DFT results

amorphous-phase InGaZnO<sub>4</sub>, O atom (bonded to 1 In and 2 Ga; 3.05 Å from the defect) at an O vacancy holding two H (charge 0; as two H on metals; the missing O was bonded to 2 In and 1 Zn; nearest metals In at 2.0 Å, In at 2.4 Å, Zn at 3.2 Å, Ga at 3.3 Å and Ga at 3.6 Å); LAK on r²SCAN geometries (remark: such values missed their lab check; a learned potential made the glass); ¹⁷O quadrupolar coupling constant C_Q: 5.48 MHz